Crystal; Space group; Functional; Result
Ca2Mg3Au2; C2/m; r2SCAN; "principal EFG component Vzz at the Au site 9.69 ×10²¹ V/m²; (Vxx − Vyy)/Vzz at the Au site 0.55"
Fe3Ir; Immm; r2SCAN; "principal EFG component Vzz at the Ir site 3.11 ×10²¹ V/m²; (Vxx − Vyy)/Vzz at the Ir site 0.31; absolute value of the nuclear quadrupole coupling constant of iridium 61.4 MHz; highest nuclear quadrupole resonance frequency of iridium 31.2 MHz"